Simulation summary

compound  space group  theory  result
Nb3Ge2  P4/mbm  phonons alone in PBEsol, at 300 K  300 K mean free path of conduction electrons 2.8 nm
Ti6Si2B  P-62m  phonons alone in PBEsol, at 300 K  300 K mean free path of conduction electrons 6.1 nm
Zr3TlO  Cmcm  phonons alone in PBEsol, at 300 K  300 K mean free path of conduction electrons 4.0 nm
Ga$_{8}$Sr$_{3}$  Immm  phonons alone in r²SCAN, at 300 K  300 K mean free path of conduction electrons 8.02 nm; phonon contribution to the electrical resistivity at 300 K at the r2SCAN level, with any spin-orbit coupling (SOC) correction included 33.11 μΩ cm
NiBa$_{2}$Si$_{3}$  P$\bar{6}$2m  phonons alone in PBEsol, at 300 K  300 K mean free path of conduction electrons 3.9 nm
V$_{2}$P  Pnma  phonons alone in r²SCAN, at 300 K  300 K mean free path of conduction electrons 2.8 nm; ρ$_{ph}$(300 K) 47.50 μΩ cm
Pt$_{2}$MoSi$_{3}$  Pmc2$_{1}$  phonons alone in PBEsol, at 300 K  300 K mean free path of conduction electrons 12.5 nm
Hf5CuSb3  P63/mcm  the Boltzmann equation for a metal (on r²SCAN's electron-phonon coupling, with PBEsol's spin-orbit correction)  300 K mean free path of conduction electrons 4.9 nm; ρ$_{ph}$(300 K) 54.06 μΩ cm; electrical resistivity of a square nanowire 8 nm wide at 300 K (r2SCAN, with any SOC correction) 38.8 μΩ cm; τ$_{Drude}$ (300 K, r2SCAN, SOC-corrected where applicable) 11.3 fs; ρ$_{max}$/ρ$_{min}$ over directions (r2SCAN, SOC-corrected where applicable) 3.43; electrical resistivity due to phonon scattering at 300 K in the direction of highest conductivity (r²SCAN plus any spin-orbit coupling correction) 28.51 μΩ cm
Ti$_{2}$ScN$_{2}$  Immm  phonons alone in PBEsol, at 300 K  300 K mean free path of conduction electrons 6.5 nm
TiMoTc2  Fm-3m  phonons alone in PBEsol, at 300 K  300 K mean free path of conduction electrons 21.2 nm
Y2InSe  Cmcm  phonons alone in PBEsol, at 300 K  300 K mean free path of conduction electrons 5.9 nm
AlZr$_{4}$N$_{2}$  Cmcm  phonons alone in PBEsol, at 300 K  300 K mean free path of conduction electrons 6.2 nm